Computed values

Calculations on an O atom (bonded to 2 In and 1 Zn; 4.00 Å from the defect) at interstitial H (charge +1; as a hydroxyl; nearest metals Ga at 2.4 Å, Ga at 2.6 Å, In at 2.8 Å, In at 3.1 Å and Zn at 3.3 Å) in amorphous InGaZnO4 of low density (5.24 g/cm³) with r2SCAN meta-GGA (remark: such values missed their lab check; a learned potential made the glass; includes a lasting rearrangement of the glass) yield an oxygen-17 quadrupolar coupling C_Q of 5.40 MHz and an EFG asymmetry parameter η of 0.58.

Calculations on an O atom (bonded to 4 In at 2.19 Å) in amorphous In2O3 (defect-free, quenched sample 7) with HSE06 on r2SCAN geometries (remark: such values missed their lab check; a learned potential made the glass) yield an oxygen-17 quadrupolar coupling C_Q of 2.36 MHz.

With r2SCAN meta-GGA, we obtain for an O atom (bonded to 2 In, 1 Ga and 1 Zn at 1.88 to 2.44 Å) in amorphous mixed oxide of indium, gallium and zinc in the atomic proportions 3:2:1 (undefected host, quenched structure no. 5) (remark: such values missed their lab check; a learned potential made the glass) an oxygen-17 quadrupolar coupling C_Q of -3.47 MHz and an EFG asymmetry parameter η of 0.81.

Calculations on an O atom (bonded to 2 In and 2 Ga; 3.27 Å from the defect) at an O vacancy holding one H (charge -1; as H on metal; the missing O was bonded to 3 Ga; nearest metals Ga at 1.7 Å, Ga at 1.8 Å, Ga at 2.2 Å, In at 3.2 Å and Ga at 3.4 Å) in amorphous In-Ga mixed oxide with a molar In-to-Ga ratio of 1:5 with r2SCAN meta-GGA (remark: such values missed their lab check; a learned potential made the glass; metals trap two of the electrons, and in HSE06 such forms are almost never as stable as charge +1) yield an oxygen-17 quadrupolar coupling C_Q of 1.02 MHz and an EFG asymmetry parameter η of 0.38.